Computed values

Crystal; Symmetry; Case; Functional; Remark; Result
Co1 Mg4 Zn4; #174; -; PET-OMat-S (machine-learned potential); -; bulk modulus 50 GPa
O1 Ti2 Zn1(001) surface; #63; 10.3 Å film; DFT-LDA; doubtful: it includes the strain energy of another functional's geometry; surface energy 1.7 J/m2
delafossite silver indium oxide; -; In-site As, 1 in 7; r2SCAN+D3(BJ)-ATM; -; substitution energy 2.7 eV
C6 Ta3 Ti2 V1; #2; Ta-site Nb (site 2 of 2), 1 in 6; AM05; doubtful: it includes the strain energy of another functional's geometry; substitution energy 0.2 eV